Simulation summary

Compound  Space group  Case  Theory  Remark  Result
4H-SiC(0001), with one H on each top Si atom  -  band of the Si-H stretch of SiH bonded to three C (4 modes per cell) at the reacting site before the step Si-H* + SiMe3(NMe2) → Si-SiMe3* + HNMe2, 1.0 nm² cell  r2SCAN+rVV10  -  ω_harm (intensity-weighted mean) 2186 cm^-1; anharmonic wavenumber estimated from a Morse potential 2110 cm^-1; harmonic frequency with H replaced by D 1573 cm^-1
monoclinic HfO2  P21/c  Si on Hf's site next to Sr on Hf's site, charge -2, C1 symmetry, local vibrational mode: the 2nd highest of 3  DFT-r2SCAN  its lab check passed, but had no case like this  harmonic wavenumber ν̃ 887 cm^-1; harmonic vibrational frequency with silicon-30 substituted for the defect's silicon-28 atom 881 cm^-1
alpha-Al2O3  R-3c  complex of a vacancy on the O sublattice and a H interstitial, charge -1, C1 symmetry, local vibrational mode: the highest of 3, mainly a stretch of Al-H  RPBE at r2SCAN's lattice  rough, as the stretch pulls hard on its neighbours  harmonic wavenumber ν̃ 2138 cm^-1
low quartz (O2Si)  -  complex of substitutional C on the O site and a F interstitial, charge +1, C1 symmetry, local vibrational mode: the highest of 2, mainly a stretch of F-C  PBEsol at r2SCAN's lattice  its lab check passed, but had no case like this  harmonic wavenumber ν̃ 1329 cm^-1
clean 2×1-reconstructed Si(001) surface  -  band of the wag of SbH2 bonded to Si (one mode per cell) at the reacting site after the step SbH3(g) → SbH2* + H* (at the two atoms of one dimer (bare Si and bare Si)), 2.4 nm² surface cell  DFT-PBEsol  the product may have lower forms  band position (harmonic approximation) 481 cm^-1
wurtzite GaN  P6_3mc  complex of substitutional Si on the Ga site and a H interstitial, charge 0, Cs symmetry, local vibrational mode: the 3rd highest of 11  PBEsol at r2SCAN's lattice  -  harmonic wavenumber ν̃ 1283 cm^-1
AlN(0001), with NH2 on three in four of the top Al atoms and NH3 on the rest  -  band of the N-H stretch of hydrogen-bonded NH2 bonded to Al (3 modes per cell), 1.0 nm² cell  DFT-PBEsol  the slab has an unscreened polarization field  ω_harm (intensity-weighted mean) 3233 cm^-1
pristine Ru(0001)  -  band of the Mo-O stretch of O bonded to Mo and Ru (one mode per cell) at the reacting site after the step MoOCl4 → MoOCl3* + Cl*, 1.0 nm² surface cell  r2SCAN+rVV10  such values missed their lab check in r2SCAN+rVV10; the product may have lower forms  band position (harmonic approximation) 767 cm^-1
β-Si3N4(0001) with 6.0 NH2 and 6.0 NH per nm²  -  band of the antisymmetric Si-N stretch of NH bonded to two Si (one mode per cell) at the reacting site before the step N-H* + MoCl5 → N-MoCl4* + HCl, 1.5 nm² cell  DFT-PBEsol  such values missed their lab check in r2SCAN+rVV10; less sure, as it couples to atoms that were held  band position (harmonic approximation) 931 cm^-1
otherwise H-saturated Ge(110) surface  -  band of the bend of GeH bonded to three Ge (4 modes per cell) at the reacting site after the step PH3(g) → PH2* + H* (at two bonded surface atoms (bare Ge and bare Ge)), 1.4 nm² surface cell  r2SCAN+rVV10  the product may have lower forms  ω_harm (intensity-weighted mean) 568 cm^-1; harmonic frequency with H replaced by D 406 cm^-1
HfZrO4  Pc  C on O's site next to interstitial H, polar orthorhombic phase, Hf and Zr in alternate (001) planes, charge -3, at a 4-fold site of O, C1 symmetry, local vibrational mode: the 4th highest of 4  DFT-r2SCAN  its lab check passed, but had no case like this; the structure may be metastable in r2SCAN; may lie within the host's longitudinal optical band  harmonic wavenumber ν̃ 830 cm^-1; harmonic frequency with ¹³C substituted for ¹²C at the defect C atom 806 cm^-1